polar o-ZrO2 with 12.5% of the cations replaced by Tb and 3.12% of the O sites left vacant as compensation (stress-free, one quasi-random Zr28Tb4O62 cell, uniform polarization reversal through the tetragonal structure) was studied in HSE06 on r²SCAN+rVV10 geometries (remark: not checked against measurements; a more distorted form of the stress-free polar phase is lower; the reversed state isn't stable), where its barrier to reach the tetragonal phase equals 7.1 meV per formula unit.